Computed values

DFT (r2SCAN) gives the Mo_Nb defect in NbCu2 [#191] (1 out of 12) a D(E) averaged from about 0.4 eV below to about 0.4 eV above EF of 0.365 states/eV per atom.

HISS predicts that the As_O defect (site 2 of 3) in Ba6O5F [#12] (1 out of 15) has a D(E) averaged from about 0.4 eV below to about 0.4 eV above EF of 0.146 states/eV per atom.

DFT (r2SCAN) predicts that the neutral V_Ta defect (14-fold site) in Ta8Ir [#139] (27 atoms/cell) has a D(E) averaged from about 0.4 eV below to about 0.4 eV above EF of 0.954 states/eV per atom.

DFT-LDA gives MgTiPt6 [#123] a D(E) averaged from about 0.4 eV below to about 0.4 eV above EF of 0.584 states/eV per atom.

DFT-LDA predicts that the neutral Al_Ni defect (next to 8 Al, 1 Ni and 5 Rh) in RhNiAl2 [#123] (24 atoms/cell) (remark: doubtful: the average over energy may be far from the value at the Fermi level itself, and can even change the other way) has a D(E) averaged from about 0.4 eV below to about 0.4 eV above EF of 0.468 states/eV per atom.

HSE12 gives Ti4Ni3 [#148] a D(E) averaged from about 0.4 eV below to about 0.4 eV above EF of 0.603 states/eV per atom.

DFT (r2SCAN) predicts that the Ti_Nb defect (site 1 of 4) in Nb6WIr [#38] (1 out of 24) has a D(E) averaged from about 0.4 eV below to about 0.4 eV above EF of 0.725 states/eV per atom.

HSEsol predicts that NbMoS2Se2 [#44] has a D(E) averaged from about 0.4 eV below to about 0.4 eV above EF of 0.268 states/eV per atom.

rVV10 gives CoPd3Se6 [#148] a D(E) averaged from about 0.4 eV below to about 0.4 eV above EF of 0.561 states/eV per atom.

r2SCAN+rVV10 gives the Mn_Pd defect in Pd2In3 [#164] (1 out of 12) (remark: doubtful) a D(E) averaged from about 0.4 eV below to about 0.4 eV above EF of 0.307 states/eV per atom and a spin polarization around the Fermi energy of -4.42 %.

r2SCAN+rVV10 gives the neutral Co_Nb defect in Nb4CoAs [#124] (24 atoms/cell) a D(E) averaged from about 0.4 eV below to about 0.4 eV above EF of 0.791 states/eV per atom.

DFT (r2SCAN) gives Ga substituting for Zn (6-fold site) in SrZn5 [P6/mmm] (1 in 30) a D(E) averaged from about 0.4 eV below to about 0.4 eV above EF of 0.347 states/eV per atom.

DFT (r2SCAN) gives Ti15Te11Br [#8] a D(E) averaged from about 0.4 eV below to about 0.4 eV above EF of 0.806 states/eV per atom.

r2SCAN+SOC predicts that a neutral Ca vacancy in Ca2RhIn3 [P63/mmc] (36-atom cell) has a D(E) averaged from about 0.4 eV below to about 0.4 eV above EF of 0.513 states/eV per atom.

DFT (r2SCAN) predicts that the neutral C_Si defect in TaSiC2 [#115] (32 atoms/cell) has a D(E) averaged from about 0.4 eV below to about 0.4 eV above EF of 0.252 states/eV per atom.

DFT (r2SCAN) predicts that the Hf_Bi defect in Y2BiO2 [#139] (1 out of 5) has a D(E) averaged from about 0.4 eV below to about 0.4 eV above EF of 0.143 states/eV per atom.

DFT (r2SCAN) predicts that Y2Pd3ZnSi4 [P-4m2] has a D(E) averaged from about 0.4 eV below to about 0.4 eV above EF of 0.311 states/eV per atom.

LAK predicts that the Nb_Sc defect (8-fold site) in Sc5Ge3 [#193] (10% Nb substitution) has a D(E) averaged from about 0.4 eV below to about 0.4 eV above EF of 0.592 states/eV per atom.

r2SCAN+SOC gives a neutral Ge-on-Sc antisite (next to 2 As, 1 Ge and 3 Te) in Sc6GeAs2Te3 [P-1] (36-atom cell) a D(E) averaged from about 0.4 eV below to about 0.4 eV above EF of 0.354 states/eV per atom.

As measured, Ba2YFe3O8 (P4/mmm) has an ordered moment of 3.8 μB (for Fe, 10 K, neutron diffraction). DFT (PBEsol) gives Ba2YFe3O8 [P4/mmm] (remark: not the ground state) a D(E) averaged from about 0.4 eV below to about 0.4 eV above EF of 0.399 states/eV per atom, a spin polarization around the Fermi energy of -54.11 % and a maximum site-projected spin moment of 3.110 Bohr magnetons.

OFR2 gives the Cu_Co defect (site 7 of 7) in IrRh6Co7 [#156] (4.76% Cu substitution) a D(E) averaged from about 0.4 eV below to about 0.4 eV above EF of 1.191 states/eV per atom, a spin polarization around the Fermi energy of -10.38 %, a total spin magnetic moment of the cell of 41.24 Bohr magnetons and a maximum site-projected spin moment of 1.875 Bohr magnetons.

DFT-LDA gives the neutral Sb_As defect in In4N2AsSb [#25] (32 atoms/cell) a D(E) averaged from about 0.4 eV below to about 0.4 eV above EF of 0.298 states/eV per atom.

DFT (PBEsol) predicts that Zr7In [#225] has a D(E) averaged from about 0.4 eV below to about 0.4 eV above EF of 1.371 states/eV per atom.

HISS predicts that the neutral V_Al defect (next to 6 Al, 2 Nb and 4 Ti) in Ti3Nb3Al10 [#65] (32 atoms/cell) has a D(E) averaged from about 0.4 eV below to about 0.4 eV above EF of 0.386 states/eV per atom.